First-principles data

formula, symmetry, system, method, remark, result
monoclinic NiPtGeSi, "P2_1/m, #11", -, AM05, -, density of states N(E) averaged over approximately E_F ± 0.2 eV 0.363 states/eV per atom
tetragonal Re2GaCsO6, "P4/mmm, #123", sheared by +2.25% between the [100] and [001] axes, RPBE, -, density of states N(E) averaged over approximately E_F ± 0.2 eV 0.559 states/eV per atom; electron spin polarization in an energy window around E_F -20.67 %; maximum local spin moment 0.131 Bohr magnetons
rhombohedral ZrHf2N2, "R-3m, #166", -1.2% equibiaxial strain in (10-10), GGA-PBE, -, density of states N(E) averaged over approximately E_F ± 0.2 eV 0.367 states/eV per atom; strain energy 5.851 meV per atom; mean in-plane normal stress in the tension-positive convention -5.484 GPa
tetragonal SnOS, "P4/nmm, #129", -, LDA, -, density of states N(E) averaged over approximately E_F ± 0.2 eV 0.466 states/eV per atom
tetragonal Sn2Au, "I4/mmm, #139", -3.6% equibiaxial strain in (001), r²SCAN+rVV10, "doubtful: the k-mesh, or the interpolation on it, may be too coarse", density of states N(E) averaged over approximately E_F ± 0.2 eV 0.343 states/eV per atom; average Fermi velocity 10.08 10⁵ m/s
tetragonal In4Cu, "I4/mmm, #139", -, revPBE, -, density of states N(E) averaged over approximately E_F ± 0.2 eV 0.403 states/eV per atom
tetragonal ScLa2O2, "I4/mmm, #139", -, r²SCAN+rVV10, "doubtful: a missing or small moment may come from starting with too little spin, or none", density of states N(E) averaged over approximately E_F ± 0.2 eV 1.395 states/eV per atom
orthorhombic SnNiMn5Ge, "Amm2, #38", "under uniaxial strain of -1.5% in the [001] direction, other dimensions fixed", r²SCAN, -, density of states N(E) averaged over approximately E_F ± 0.2 eV 0.705 states/eV per atom; electron spin polarization in an energy window around E_F -30.57 %; maximum local spin moment 3.211 Bohr magnetons
Ta5Al2C3, R-3m, "+2% biaxial strain in the (0001) plane, other dimensions held", GGA-PBE, -, density of states N(E) averaged over approximately E_F ± 0.2 eV 0.260 states/eV per atom; strain energy 17.09 meV per atom; mean in-plane normal stress in the tension-positive convention 9.333 GPa
hexagonal Pt4SiGe, "P-6m2, #187", -, GGA-PBE, -, density of states N(E) averaged over approximately E_F ± 0.2 eV 0.463 states/eV per atom
tetragonal AgPdRb2F6, "I4/mmm, #139", under uniaxial strain of -1% in the [001] direction, PW91, -, density of states N(E) averaged over approximately E_F ± 0.2 eV 0.379 states/eV per atom; strain energy 0.306 meV per atom; σ_uniaxial (tensile > 0) -0.659 GPa
rhombohedral AgAl, "R-3m, #166", -, GGA-PBE, -, density of states N(E) averaged over approximately E_F ± 0.2 eV 0.333 states/eV per atom; average Fermi velocity 9.747 10⁵ m/s; direction-averaged Drude plasma frequency 8.105 eV; ω_p (basal plane) 8.554 eV; ω_p ∥ c 7.124 eV; orientationally averaged ρλ figure of merit 8.435 10⁻¹⁶ Ω m²